Calculations on TiVZn6 (space group P4/mmm) with PBE yield a ΔE_f of -0.12 eV atom⁻¹.
Calculations on TaNbO5 (space group I4mm) with PBE yield a ΔE_f of -2.65 eV atom⁻¹.
With PBEsol, we obtain for IrNiSi (space group F-43m) a ΔE_f of 0.00 eV atom⁻¹.
Calculations on CuCdZn4O6 (space group Cm) with SevenNet-l3i5 (machine-learned potential) yield a ΔE_f of -1.15 eV atom⁻¹.
Calculations on TaVCo6 (space group P-6m2) with rSCAN (remark: doubtful: it includes the strain energy of another functional's geometry) yield a ΔE_f of -0.02 eV atom⁻¹.
Calculations on FeCoB2 (space group Pmc21) with SevenNet-l3i5 (machine-learned potential) yield a ΔE_f of -0.41 eV atom⁻¹.
With WC, we obtain for ScFeO3 (space group R-3) (remark: doubtful: it includes the strain energy of another functional's geometry) a ΔE_f of -2.35 eV atom⁻¹.
Calculations on ordered Ga0.125Al0.875P (space group Pm) with PBEsol yield a ΔE_f of -0.55 eV atom⁻¹.
Calculations on Fe2BSb (space group P21) with SevenNet-l3i5 (machine-learned potential) yield a ΔE_f of 0.09 eV atom⁻¹.
Calculations on CdPb3Cu2O6 (space group P4mm) with MACE-MPA-0 (machine-learned potential) (remark: doubtful: it includes the strain energy of another functional's geometry) yield a ΔE_f of -0.94 eV atom⁻¹.
With PBEsol, we obtain for ordered AlP0.5As0.5 (space group Cm) a ΔE_f of -0.50 eV atom⁻¹.
Calculations on Sc2RuAlO6 (space group I4/m) with MACE-MPA-0 (machine-learned potential) yield a ΔE_f of -2.53 eV atom⁻¹.
With PBE, we obtain for WRuO4 (space group Cmmm) a ΔE_f of -1.52 eV atom⁻¹.
Calculations on ordered WSi0.5Ge0.5 (space group C2/m) with r2SCAN yield a ΔE_f of 0.41 eV atom⁻¹.
With PET-MAD-S 1.6 (machine-learned potential), we obtain for WSSe (space group P3m1) (remark: doubtful: it includes the strain energy of another functional's geometry) a ΔE_f of -0.75 eV atom⁻¹.
Calculations on SrTiO3 (space group R3m) with PBEsol yield a ΔE_f of -3.28 eV atom⁻¹. As measured, SrTiO3 (Pm-3m) has a formation enthalpy of -400.9 kcal/mol (298 K).
Calculations on ScTaO4 (space group I-4m2) with r2SCAN (remark: doubtful: it includes the strain energy of another functional's geometry) yield a ΔE_f of -3.45 eV atom⁻¹.
With SevenNet-l3i5 (machine-learned potential), we obtain for Cu2GaAlO4 (space group P-3m1) a ΔE_f of -1.70 eV atom⁻¹.
Calculations on Ni3Al4 (space group C2/m) with PBE yield a ΔE_f of -0.39 eV atom⁻¹.
Calculations on ordered SnS1.25Se0.75 (space group Cm) (Cm order with 50% unlike pairs) with LDA (remark: doubtful: it includes the strain energy of another functional's geometry) yield a ΔE_f of -0.44 eV atom⁻¹.
With PBE, we obtain for tetragonal BaO2 (space group I4/mmm) a ΔE_f of -1.92 eV atom⁻¹. Measurements on it find a formation enthalpy of -644 kJ/mol (tetragonal).
With PBE, we obtain for GaBi (space group R-3m) a ΔE_f of 0.14 eV atom⁻¹.
With PBEsol, we obtain for ordered TaSi0.5Ge0.5 (space group Pmmm) (remark: doubtful: it includes the strain energy of another functional's geometry) a ΔE_f of -0.19 eV atom⁻¹.
Calculations on spinel Ge3N4 with PBEsol yield a ΔE_f of -0.14 eV atom⁻¹. When Ge3N4 (phase not stated) is measured, the formation enthalpy is -63 kJ/mol.
With PET-MAD-S 1.6 (machine-learned potential), we obtain for Ba3Hf3Al2 (space group P-4m2) a ΔE_f of 0.43 eV atom⁻¹.
Calculations on Ga5AlP6 (space group P3m1) with PBEsol yield a ΔE_f of -0.43 eV atom⁻¹.
Calculations on Nb3W3Al2 (space group R32) with PET-OMAD-S (machine-learned potential) yield a ΔE_f of -0.10 eV atom⁻¹.
With PBE, we obtain for TaWMo2P4 (space group P3m1) (remark: doubtful: it includes the strain energy of another functional's geometry) a ΔE_f of 0.01 eV atom⁻¹.
Calculations on Al9PtNi2 (space group P4/mmm) with LDA (remark: doubtful: it includes the strain energy of another functional's geometry) yield a ΔE_f of -0.29 eV atom⁻¹.
With PBE, we obtain for PdTe2 (space group Pa-3) a ΔE_f of -0.30 eV atom⁻¹. In the lab, PdTe2 (P-3m1) shows a formation enthalpy of -75.75 kJ/mol (298.15 K, solution calorimetry).
Calculations on AuCNS (space group P63mc) with PBE yield a ΔE_f of 0.42 eV atom⁻¹.
With PBEsol, we obtain for GeSn4C (space group P3m1) a ΔE_f of 0.53 eV atom⁻¹.